Computed values

collision-limit rate theory on PBE0-D3(BJ)//ωB97X-D3(BJ) run on gas-phase ligand-exchange reaction NbF5 + Ga(CH3)3 → Nb(CH3)F4 + Ga(CH3)2F (remark: not checked against measurements; no saddle was found, and the real rate may be far lower) finished: log10 of an upper bound on the rate constant in cm³ molecule⁻¹ s⁻¹ (100 °C, high-pressure limit) = -12.4, log10 of an upper bound on the rate constant in cm³ molecule⁻¹ s⁻¹ (200 °C, high-pressure limit) = -11.6, log10 of an upper bound on the rate constant in cm³ molecule⁻¹ s⁻¹ (300 °C, high-pressure limit) = -11.0, log10 of an upper bound on the rate constant in cm³ molecule⁻¹ s⁻¹ (400 °C, high-pressure limit) = -10.6
r²SCAN with a full core hole run on amorphous Ga-Zn mixed oxide with a molar Ga-to-Zn ratio of 1:2, O atom (neighbours Ga at 1.81 Å (which has 4 O), Zn at 1.90 Å (4 O), Zn at 1.95 Å (5 O)), defect-free, melt-quenched sample 2, broadened by 1 eV, energy scale aligned to the experimental peak of ZnO (remark: such values missed their lab check; a learned potential made the glass) finished: onset of the O K-edge absorption (where the cross-section reaches 0.25 Mb) = 532.24 eV, centroid of the O K-edge absorption (over 528 to 548 eV) = 538.57 eV, peak energy of the O K-edge absorption (1st of 2 peaks) = 534.6 eV, peak energy of the O K-edge absorption (2nd of 2 peaks) = 537.4 eV
harmonic transition-state theory on optB88-vdW//rev-vdW-DF2 run on H2* dissociation to 2 H* on NiSi(111) (Ni/Si termination, 6.9 Cl/nm² precoverage), 1.16 nm² of surface per periodic cell (remark: the same calculation in rev-vdW-DF2 missed its lab check on clean surfaces' barriers; the layer rearranges into a higher form than its reference, and a lower one may exist; DFT didn't follow the whole path) finished: log10 of the backward rate constant in s⁻¹ (300 °C, per site at unit coverages) = 9.1
PBEsol on HSE06 geometries run on cassiterite (SnO2), fluorine–indium defect pair (F_O–In_Sn), charge +1, spin 1/2, about Cs symmetry, nucleus: In with 5 O at 2.06 to 2.29 Å and 1 F at 2.32 Å, part of the defect, 2.29 Å from the atom with the most spin (remark: the isotropic part lacks core polarization) finished: isotropic ¹¹⁵In hyperfine coupling a = -58.4 MHz, axial ¹¹⁵In hyperfine coupling b (A∥ = a + 2b) = -1.28 MHz
rev-vdW-DF2 run on CH2N* → HCN* + H* on N-precovered, Si-terminated Mo3Si(110) (11.8 N/nm²), 1.35 nm² of surface per periodic cell (remark: not checked against measurements; the surface itself rearranges; the layer rearranges into a higher form than its reference, and a lower one may exist; the layer has a lower arrangement that the search missed; may include a further rebuilding of the surface) finished: reaction energy (each species adsorbed separately) = -0.17 eV
PBEsol on HSE06 geometries run on Al2O3 on (001)-oriented Si, O vacancy (charge +2; 2.8 Å into the amorphous Al2O3 from the interface; nearest its centre are Al at 2.1 Å, O at 2.1 Å and O at 2.3 Å) in a stack (remark: atoms' shifts narrowly missed their lab check; one small model of the interface; includes a wider rearrangement of the stack) finished: initial-state O 1s binding-energy shift caused by the defect (one atom 3.2 Å from the defect's centre) = 1.43 eV, initial-state O 1s binding-energy shift caused by the defect (one atom 3.3 Å from the defect's centre) = 0.57 eV, initial-state O 1s binding-energy shift caused by the defect (one atom 3.4 Å from the defect's centre, the lower in value of 2 sorts there) = 0.47 eV, initial-state O 1s binding-energy shift caused by the defect (one atom 3.4 Å from the defect's centre, the higher in value of 2 sorts there) = 0.67 eV, initial-state O 1s binding-energy shift caused by the defect (one atom 3.5 Å from the defect's centre) = 0.89 eV
r²SCAN+rVV10 run on TiSi2(001) (Strukturbericht C54, clean surface), C atom (bonded to O and Co; one of 2 alike) of intact adsorbed dicobalt hexacarbonyl tert-butylacetylene, adsorbed at an areal density of 0.64/nm² (remark: the thin slab distorts; the surface is metastable, as it has a lower form; partly dissociated, with a bond stretched by over 18%) finished: bond length C-O = 1.14 Å, bond length C-Co = 1.76 Å, height above the adsorbate-free surface's top heavy atom = 3.5 Å
r²SCAN+rVV10 run on one Y atom on free-standing graphene with a six-atom hole (one ring) whose 6 rim atoms each carry one F, where it lands, in a periodic sheet of 72 atoms finished: work function (on the atom's side) = 3.56 eV
RPBE//rev-vdW-DF2 run on the reaction Rh(EtCp)(chd)* → Rh(chd)* + (EtCp)* on Rh(211) precovered with 11.2 H per nm², 1.78 nm² cell, chd: 1,3-cyclohexadiene (remark: the saddle has no imaginary mode on a rigid slab; an earlier saddle may be higher; the reactant is unbound in this method, so this means little) finished: activation barrier from the adsorbed reactant = 0.24 eV
optB88-vdW//rev-vdW-DF2 run on reaction Cu(acac)2* → Cu(CH3C(O)CHC(CH2)O)(acac)* + H* on Al-terminated θ-CuAl2(001) precovered with 16.4 H per nm², 1.83 nm² cell, acac: acetylacetonate (remark: the same calculation in rev-vdW-DF2 missed its lab check on clean surfaces' barriers; the barrier may be too high, as the path starts above the reactants' lowest state; the surface itself rearranges; the layer rearranges into a higher form than its reference, and a lower one may exist; may include a further rebuilding of the surface) finished: energy of the transition state relative to the gas-phase reactant = -2.70 eV
r²SCAN with half a core hole run on amorphous In-Zn mixed oxide with a molar In-to-Zn ratio of 1:2, O atom (neighbours Zn at 1.92 Å (which has 4 O), In at 2.03 Å (5 O), In at 2.08 Å (6 O)), defect-free, melt-quenched sample 2, broadened by 1 eV, energy scale aligned to the experimental peak of ZnO (remark: such values missed their lab check; a learned potential made the glass) finished: onset of the O K-edge absorption (where the cross-section reaches 0.25 Mb) = 531.14 eV, centroid of the O K-edge absorption (over 528 to 548 eV) = 538.61 eV, peak energy of the O K-edge absorption (1st of 3 peaks) = 533.1 eV, peak energy of the O K-edge absorption (2nd of 3 peaks) = 536.8 eV, peak energy of the O K-edge absorption (3rd of 3 peaks) = 539.9 eV
r²SCAN+rVV10//rev-vdW-DF2 run on surface step Zr(CH3)I3* → ZrI3* + CH3* on Al-terminated ZrAl3(110) with the D0₂₃ structure (remark: the same calculation in rev-vdW-DF2 missed its lab check) finished: activation barrier from the adsorbed reactant = 0.74 eV
rev-vdW-DF2 run on solid In(C8H7F3NO2)3 (C8H7F3NO2 has SMILES Cc1nc(C=C([O-])C(F)(F)F)oc1C), molecular crystal, space group Pbca, 8 formula units per primitive cell, hypothetical packing copied from the Al analogue (remark: this method missed its lab check on differences between like compounds; this functional's sublimation energies depend on the pseudopotentials) finished: static sublimation energy (no vibrations) = 171.1 kJ/mol, sublimation enthalpy at 298 K (estimated as the static energy minus 2RT) = 166.2 kJ/mol, energy to separate the crystal into unrelaxed molecules = 187.2 kJ/mol, energy change of a free molecule on relaxing from its shape in the crystal = -16.1 kJ/mol
r²SCAN+rVV10 run on Hf0.75Zr0.25O2 in the tetragonal P42/nmc structure with Y replacing 12.5% of the cations, charge-balanced by vacancies on 3.12% of the O sites, stress-free, Hf21Zr7Y4O62 SQS supercell, one configuration (remark: this method missed its lab check) finished: mean static permittivity (at fixed strain) = 35.6, lowest principal static permittivity (at fixed strain) = 24.4, middle principal static permittivity (at fixed strain) = 36.7, highest principal static permittivity (at fixed strain) = 45.7
r2SCAN meta-GGA run on amorphous Ga-Zn mixed oxide with a molar Ga-to-Zn ratio of 1:1, Ga atom (bonded to 4 O; 3.78 Å from the defect) at an O vacancy holding two H (charge 0; as two H on metals; the missing O was bonded to 2 Ga and 1 Zn; nearest metals Ga at 1.8 Å, Ga at 2.1 Å, Zn at 2.1 Å, Ga at 3.5 Å and Zn at 3.7 Å) (remark: not checked against measurements; a learned potential made the glass; with the core hole its sign may differ) finished: initial-state Ga 1s binding-energy shift (relative to its element's mean in the defect-free film) = -0.04 eV, initial-state Ga 1s binding-energy shift (relative to the same atom without the defect) = 0.09 eV
r²SCAN with HSE06 band edges run on HfZrO4 [Cmmm], S on O's site, on the 4j site with 2 Hf + 1 Zr neighbours at a mean 2.10 Å, in the growth that favours it most, with chemical potentials relative to the elements of -0.11 eV for S and -2.95 eV for O (remark: the host itself is unstable; the chemical potentials are unsure; not checked against measurements) finished: formation energy with Fermi level at valence band top (charge +2) = -1.26 eV
HSE06 on r²SCAN geometries run on amorphous In-Ga-Zn-O (In:Ga:Zn = 5:1:3), In atom (bonded to 5 O; 3.38 Å from the defect) at interstitial H (charge -1; as H on metal; nearest metals Zn at 1.7 Å, In at 1.9 Å, In at 2.7 Å, In at 3.3 Å and Ga at 3.3 Å) (remark: such values missed their lab check, which had only other elements; a learned potential made the glass; usually not the lowest form at this charge) finished: quadrupole coupling C_Q of ¹¹⁵In = -273 MHz
DFT-LDA run on Si,Ce-codoped polar orthorhombic Hf0.5Zr0.5O2 (Pca2₁) with 6.25% Si and 6.25% Ce on the cation sites, stress-free, Hf14Zr14Si2Ce2O64 SQS supercell, one configuration (remark: not checked against measurements) finished: mean optical permittivity = 5.38
DD-PBE0 on HSE06 geometries run on β-Si3N4 [P63/m], Ir on Si's site, charge -2, spin 1/2, about C1 symmetry, nucleus: Si with 4 N at 1.63 to 1.77 Å, 3.04 Å from the atom with the most spin (remark: the ground state is unsure) finished: net spin on the atom (in its Voronoi cell) = 0.003 electrons
r²SCAN+rVV10 run on otherwise hydrogen-covered silicon (110) face, band of the bend of OH bonded to Si (mixed with the Si-O stretch of OH bonded to Si; motion of the slab's own bonds; one mode per cell) at the reacting site after the step H2O(g) → OH* + H* (at two bonded surface atoms (bare Si and bare Si)), cell covering 1.3 square nanometres (remark: the product may have lower forms) finished: harmonic wavenumber = 888 cm-1
harmonic transition-state theory on optB88-vdW//rev-vdW-DF2 run on Al(N(CH3)2)(Cp)_ads → Al(Cp)_ads + N(CH3)2_ads on CoAl(110) (Al/Co termination, Cp = cyclopentadienyl) (remark: the same calculation in rev-vdW-DF2 missed its lab check on barriers; an adsorbate's ring lies on the surface, and has nearly left its metal) finished: log10 of the forward rate constant in s⁻¹ (200 °C) = 2.8, log10 of the forward rate constant in s⁻¹ (300 °C) = 4.7, log10 of the forward rate constant in s⁻¹ (400 °C) = 6.0
rev-vdW-DF2 run on α-cristobalite SiO2(101) with 2.4 OSiMe3 and 2.4 OH per nm², band of the antisymmetric C-H stretch of CH3 bonded to Si (4 modes per cell) at the reacting site before the step O-H* + SiMe3(NMe2) → O-SiMe3* + HNMe2, 1.6 nm² cell (remark: such values missed their lab check in r2SCAN+rVV10; one of several forms of this termination) finished: harmonic wavenumber (intensity-weighted mean) = 3016 cm-1
PBEsol on r²SCAN geometries run on NbAl3 [I4/mmm], Si on Al's site, the lowest of the inequivalent sites, rich limits set by the pure elements or spontaneous vacancies, ignoring other compounds (remark: not checked against measurements) finished: solution energy (Nb-rich, Si from bulk Si) = -0.53 eV, solution energy (Al-rich, Si from bulk Si) = 0.04 eV
transition-state theory on rev-vdW-DF2//r²SCAN+rVV10 run on clean Co(0001), reaction NMe2* → NMe* + CH3* (ligand's decomposition on a metal; following HNMe2 → NMe2* + H), cell cross-section 0.84 nm² parallel to the surface (remark: not checked against measurements) finished: log10 of the rate constant of crossing the barrier in s⁻¹ (100 °C) = -3.2, log10 of the rate constant of crossing the barrier in s⁻¹ (200 °C) = 0.3, log10 of the rate constant of crossing the barrier in s⁻¹ (300 °C) = 2.6, log10 of the rate constant of crossing the barrier in s⁻¹ (400 °C) = 4.2